Computed values

HSE06 gives Zn on Si's site in 3C-SiC in F-43m (in its lowest form at each charge) (remark: not checked against measurements) a diagonal component of the isotropic elastic dipole tensor, P<sub>11</sub> = P<sub>22</sub> = P<sub>33</sub> (charge state -2, E<sub>F</sub> at VBM, positive for lattice expansion) of 8.7 eV.
PBEsol gives MnP-type NiSi with Ti substituted on Si sites at the (110) twin boundary (one segregated atom for every 0.68 nm² of boundary) (remark: not checked against measurements; the fracture surfaces are metastable) a Rice-Wang ΔW<sub>sep</sub> per solute, no solute migration to a better surface site after cleavage (< 0 embrittling) of 0.50 eV.
HSE06 on r2SCAN geometries gives a Ga atom (bonded to 5 O; to 4 O without the defect; 2.59 Å from the defect) at an O vacancy holding one H (charge -1; as H on metal; the missing O was bonded to 1 In, 1 Ga and 1 Zn; nearest metals In at 1.5 Å, Ga at 1.6 Å, Ga at 2.6 Å, Ga at 3.5 Å and Ga at 3.6 Å) in amorphous InGaZnO4 (remark: such values missed their lab check; a learned potential made the glass; the structure isn't a minimum in HSE06; metals trap two of the electrons, and in HSE06 such forms are almost never as stable as charge +1) a ⁷¹Ga C_Q of 31.2 MHz.
harmonic transition-state theory on RPBE//rev-vdW-DF2 predicts that the decomposition of surface-bound CH<sub>2</sub>CH to surface-bound CH<sub>2</sub> and CH on silicon-terminated C54-TiSi<sub>2</sub>(111) has a log10 of the forward rate coefficient in s⁻¹ at 200 °C of 1.9, a log10 of the forward rate coefficient in s⁻¹ at 300 °C of 3.9, a log10 of the forward rate coefficient in s⁻¹ at 400 °C of 5.3 and a lg(k<sub>rev</sub>/s⁻¹) at 300 °C, site-normalised, unit coverages of 6.4.
transition-state theory on r2SCAN+rVV10 gives the reaction SiH3CH3(g) → SiH2CH3* + H* (dissociative adsorption) at the two atoms of one dimer (bare Si and bare Si) on clean Si(001)-2×1, with one As atom just under the site (2.36 nm² cell) (remark: this method missed its lab check on barriers; its electronic state is in doubt) a log10 k<sub>ads</sub>→TS (k in s⁻¹) at 400 °C of 9.6, a log10 k<sub>ads</sub>→TS (k in s⁻¹) at 600 °C of 10.2, a log10 k<sub>ads</sub>→TS (k in s⁻¹) at 800 °C of 10.6 and a log10 k<sub>ads</sub>→TS (k in s⁻¹) at 1000 °C of 10.9.
DD-r2SCAN gives In<sub>Hf</sub> in baddeleyite-type hafnium oxide (total spin moment of 1 μB in the 0 charge state and 0 μB in the -1 charge state) (remark: the same atoms are lower as another defect) a charge-state transition level (0/1-) referenced to the VBM of 1.03 eV and a charge-state transition level (0/1-) under the CBM of 5.55 eV.
r2SCAN on HSE06 geometries gives In<sub>Al</sub> in alpha-alumina in R-3c (charge -1, spin 1/2, about C3 symmetry, nucleus: O with 4 Al at 1.86 to 1.99 Å, 3.12 Å from the atom with the most spin, mean of 3 alike) (remark: this charge is never the stable one; in a test radical the isotropic part was over 25% off the all-electron value) a ¹⁷O A<sub>iso</sub> of -30.1 MHz and an electron–nuclear dipolar coupling constant T for ¹⁷O (A∥ = A<sub>iso</sub> + 2T) of -2.09 MHz.
optB88-vdW//r2SCAN+rVV10 gives tetrakis(dimethylamido)molybdenum adsorbed on a full inhibitor layer of (dimethylamino)trimethylsilane (bound by SiMe3(NMe2) → SiC5H14N* + ½ H2; 2.0 per nm²) on clean W(110) (in-plane cell area 1.48 nm²) (remark: not checked against measurements) a molecular adsorption energy (negative if bound) of -0.81 eV.
r2SCAN+rVV10 with HSE06 band edges predicts that O<sub>i</sub> in 3R-molybdenum disulfide (growth conditions chosen to minimise the dopant's formation energy, O chemical potential -1.84 eV referenced to the element) (remark: a lower state may be missing; not checked against measurements) has an E<sub>form</sub> at the VBM (q = 0) of 1.63 eV and an E<sub>form</sub> (E<sub>F</sub> at midgap) of 1.63 eV.
harmonic transition-state theory on optB88-vdW//rev-vdW-DF2 predicts that the reaction Mo(CH3NCH2)(N(CH3)2)3* → Mo(N(CH3)2)3* + CH3NCH2* on Si-terminated tetragonal MoSi2(112) (remark: the same calculation in rev-vdW-DF2 missed its lab check on barriers; the saddle has no imaginary mode on a rigid slab; the surface itself rearranges) has a log10 of the forward rate coefficient in s⁻¹ at 200 °C of 5.3, a log10 of the forward rate coefficient in s⁻¹ at 300 °C of 6.5, a log10 of the forward rate coefficient in s⁻¹ at 400 °C of 7.3 and a lg(k<sub>rev</sub>/s⁻¹) at 300 °C, site-normalised, unit coverages of -7.9.
PBEsol gives praseodymium-doped ZrO<sub>2</sub> in the polar Pca2_1 phase, Pr on 6.25% of cation sites with compensating V_O on 1.56% of O sites (relaxed lattice parameters and positions (zero stress), one Zr<sub>30</sub>Pr<sub>2</sub>O<sub>63</sub> SQS, no configurational averaging) (remark: not checked against measurements) an ε<sub>∞</sub> (mean) of 5.45.
transition-state theory on r2SCAN+rVV10 gives the reaction Si-O + NH3 → Si-NH2 + H-O of one molecule with one Si-O bond in FSG dielectric (SiOF) with [F] = 7 at.% (Si<sub>36</sub>F<sub>8</sub>O<sub>68</sub>) (one representative site, d(Si–O) = 1.62 Å, ∠Si–O–Si = 150°, attacked Si bound to 4 O, leaving O to 2 Si) (remark: not checked against measurements; the glass is a bond-switching model; no tunnelling or back reaction) a log₁₀ A (pre-exponential factor A in s⁻¹, with zero-point correction, 25 °C) of 11.5, a log10(k/s⁻¹) at 400 °C, with the molecule already next to the bond of -3.0, a log10 of the reaction rate per bond in s⁻¹ at 400 °C, in equilibrium with the gas at 1 bar of -7.0, a log₁₀ A (pre-exponential factor A in s⁻¹, with zero-point correction, 400 °C) of 11.0, a log10(k/s⁻¹) at 900 °C, with the molecule already next to the bond of 2.8 and a log10 of the reaction rate per bond in s⁻¹ at 900 °C, in equilibrium with the gas at 1 bar of -2.0.
DD-r2SCAN predicts that the F<sub>O</sub>-V<sub>Si</sub> associate in alpha-quartz silica in P3<sub>2</sub>21 (ground-state structure at each charge state q) (remark: the supercell may bias an open shell's anisotropy; not checked against measurements) has a formation energy sensitivity to equibiaxial tensile strain in the (001) plane for the defect with charge 0, ∂E<sub>form</sub>/∂ε of -64 meV/%, a rate of change of the formation energy with uniaxial-stress tensile strain along [100], q = 0, lowest value over orientations of -46 meV/% and a highest slope of formation energy vs. tensile strain among defect orientations, uniaxial stress along [100], charge 0 of 5 meV/%.
rev-vdW-DF2 predicts that an ordered monolayer of the phosphonic acid C4H11O3P (R-PO(OH)2 → RPO3H* + ½ H2, R = butyl) on bare Cu(100) (3.94 molecules per nm², 1 per cell) (remark: this kind of calculation missed its lab check; such changes were mostly too negative) has a work function shift ΔΦ on coating of -1.32 eV.
rev-vdW-DF2 predicts that cyclo[CH(CH2CH3)CH2CH2CH2CH2CH2] adsorbed on Ru(0001) (remark: this method missed its lab check on binding energies) has an adsorption free energy in the harmonic approximation at 200 °C and 10 Pa of 0.27 eV, an adsorption free energy in the harmonic approximation at 300 °C and 10 Pa of 0.53 eV and an adsorption free energy in the harmonic approximation at 400 °C and 10 Pa of 0.79 eV.
r²SCAN predicts that an O atom (bonded to 2 Ga and 1 Zn at 1.84 to 2.10 Å) in amorphous Ga-Zn-O with Ga:Zn = 5:1 (pristine, quenched model 2) (remark: such values missed their lab check; a learned potential made the glass) has a ¹⁷O quadrupole coupling C_Q (eQV_zz/h) of 5.14 MHz and a quadrupolar asymmetry parameter η<sub>Q</sub> of 0.46.
transition-state theory on rev-vdW-DF2//r2SCAN+rVV10 (no better than guessing on published processes) predicts that the initial uptake of tricarbonyl(trimethylenemethane)ruthenium with no inhibitor on adsorbate-free Ru(0001) versus β-phase Si<sub>3</sub>N<sub>4</sub>(0001) with coverages of 6.0 OH nm⁻² and 6.0 NH nm⁻² (at 10 Pa precursor) (remark: this method missed its lab check on sticking probabilities; first steps on ideal surfaces, not a film's selectivity; the slab has a lower form; this approach missed its lab check on selectivity; uptake on Ru(0001) may be too high; uptake on hydroxylated Si3N4 may be too low) has a log10 of the uptake rate on Ru(0001) over that on hydroxylated Si<sub>3</sub>N<sub>4</sub> at 150 °C of 15.1.
RPBE predicts that HCl/β-Mo<sub>2</sub>N(001) (clean surface) (coverage 0.69 per nm², reacted: split into Cl (on Mo) and H (on Mo), 1 Cl-H bond opened) (remark: the same calculation in r2SCAN+rVV10 missed its lab check; the surface is metastable, as it has a lower form; other products may be lower) has a reactive adsorption energy from the gas (negative if exothermic) of -1.87 eV.
r²SCAN predicts that the N_O defect in a-In-Ga-Zn-O with a cation ratio of In:Ga:Zn = 2:1:2 (charge 0, with N bonded to Zn at 2.01 Å, Zn at 2.14 Å, In at 2.16 Å, In at 2.29 Å) (remark: a learned potential made the glass) has an atoms-in-molecules (AIM) charge on that nitrogen atom of -1.15 e.
r²SCAN predicts that a regular near-interfacial C-C bond in SiO<sub>2</sub>-on-4H-SiC model 4 (polar basal planes) (1.1 Å inside 4H-SiC from interface 1, SiO<sub>2</sub>/4H-SiC on the (0001) Si face) (remark: one site in one model; a metastable level in HSE06; the defect moves or rebonds away from this site; the same calculation in HSE06 missed its lab check) has a trap energy E<sub>T</sub> − E<sub>V</sub> for the +2/+1 transition, with E<sub>V</sub> of 4H-SiC of 0.67 eV.
ωB97X-D3(BJ) gives the gas-phase ligand exchange Pt(acac)2 + AlH(CH3)2 → PtH(acac) + Al(acac)(CH3)2 (acac: acetylacetonate) a molar reaction entropy Δ<sub>r</sub>S at T = 298 K and p = 1 bar of 42.8 J/(mol K) and a zero-point energy correction to the reaction enthalpy of -0.4 kJ mol⁻¹.
r2SCAN with semicore states predicts that an O atom (bonded to 1 In, 1 Ga and 2 Zn at 1.85 to 2.30 Å) in amorphous phase of In-Ga-Zn-O with 5:1:3 cation stoichiometry (pristine, quenched model 2) (remark: such values missed their lab check; a learned potential made the glass) has a ¹⁷O quadrupole coupling C_Q (eQV_zz/h) of 4.05 MHz.
a collision-limit estimate on ωB97M(2)//PBE0-D3(BJ) predicts that the gas-phase reaction Mo(CO)5(SMe2) → Mo(CO)5 + Me2S (remark: not checked against measurements) has a common logarithm of an upper bound on the high-pressure-limit rate constant in s⁻¹ at 200 °C of 2.5, a common logarithm of an upper bound on the high-pressure-limit rate constant in s⁻¹ at 300 °C of 5.3 and a common logarithm of an upper bound on the high-pressure-limit rate constant in s⁻¹ at 400 °C of 7.3.
r2SCAN+rVV10 predicts that Cd-substituted m-phase ZrO<sub>2</sub> (P21/c) with a Cd cation fraction of 6.25% and a compensating O-vacancy fraction of 3.12% (relaxed lattice parameters and positions (zero stress), one Zr<sub>30</sub>Cd<sub>2</sub>O<sub>62</sub> SQS, no configurational averaging) has a ⟨Z*⟩ of Cd of 2.47 e, a ⟨Z*⟩ of Zr of 5.25 e and a ⟨Z*⟩ of O of -2.62 e.
HSE06 predicts that an N vacancy near the interface of SiO2 on GaN(1-100) (1.8 Å into the GaN from interface 2, at a site bonded to 4 Ga) (remark: one site in one model; shallow levels aren't counted; the defect moves or rebonds away from this site; a charge may be bound only by the small cell) has an energetically favoured charge state with E<sub>F</sub> at the top of the GaN valence band of 2 e and a lowest-energy charge state with the Fermi level at the GaN CBM of 1 e.
r2SCAN on HSE06 geometries predicts that the Zn<sub>Si</sub>-H<sub>i</sub> associate in silicon (Si) (charge 0, spin 1/2, about C1 symmetry, nucleus: Zn with 1 H at 1.75 Å and 3 Si at 2.33 to 2.39 Å, part of the defect, 2.39 Å from the atom with the most spin) (remark: probably depends on the cell's size; the sign means little, as η is near 1) has a quadrupole coupling constant of ⁶⁷Zn of -36.6 MHz.
RPBE//r2SCAN+rVV10 gives the reaction HfCp(NMe2)3 → C11H22HfN3* + H* (by C-H scission; HfCp(NMe2)3 = (cyclopentadienyl)tris(dimethylamido)hafnium) on bare Mo(110) (1.12 nm² cell) (remark: not checked against measurements) an energy of the adsorbed products relative to the separated reactants of -0.16 eV.
r2SCAN+rVV10 predicts that Ce-doped monoclinic ZrO<sub>2</sub> (P21/c) with 6.25% of cation sites substituted (relaxed lattice parameters and positions (zero stress), one Zr<sub>30</sub>Ce<sub>2</sub>O<sub>64</sub> SQS, no configurational averaging) (remark: not checked against measurements) has an energy difference from the polar Pca2_1 phase, E − E(Pca2_1) of -20.3 meV per formula unit.
ωB97X-D3(BJ) predicts that gaseous FeOF2⁺ (quartet, cation of: difluorooxoiron) (remark: a ground state's spin is unsure) has a Fe–O interatomic distance of 1.618 Å, a central atom–ligand distance d(Fe–F) of 1.663 Å, a F–Fe–F angle of 144 deg and a fluorine–iron–oxygen angle of 108 deg.
HSE06 on r2SCAN geometries predicts that an O atom (bonded to 2 In and 1 Ga; 2.89 Å from the defect) at an O vacancy (charge +2; the missing O was bonded to 3 In and 1 Ga; nearest metals Ga at 2.2 Å, In at 2.3 Å, In at 2.4 Å, In at 2.5 Å and Zn at 3.2 Å) in amorphous phase of In-Ga-Zn-O with 3:1:2 cation stoichiometry (remark: such values missed their lab check; a learned potential made the glass) has a ¹⁷O quadrupole coupling C_Q (eQV_zz/h) of 4.08 MHz.
r2SCAN+rVV10 gives a vacancy of O at the 180° domain wall on (100) in polar orthorhombic (Pca21) Hf0.5Zr0.5O2 (with the tetragonal pattern reversed and the polar layers in register, cations ordered in planes that alternate along c, charge +2, defect at (0.25, 0.75, 0.25) of the non-polar parent's cell, 3-fold O site, one defect per 51 Å² of wall) (remark: not checked against measurements; uncorrected for its images' field, which can attract the wall) a magnitude of ΔE between the domains on either side of the wall of 0.010 eV.
HISS predicts that N on O's site with added H near the interface of amorphous HfO2 on amorphous InGaZn4O7 (2.7 Å into the amorphous InGaZn4O7 from interface 1) (remark: one site in one model; shallow levels aren't counted; the passivant doesn't stay bonded at the defect; includes a wider rearrangement of the stack) has an equilibrium charge state for E<sub>F</sub> = E<sub>VBM</sub> of a-InGaZn<sub>4</sub>O<sub>7</sub> of 4 e and an equilibrium charge state at E<sub>F</sub> = E<sub>C</sub> in a-InGaZn<sub>4</sub>O<sub>7</sub> of 0.00 e.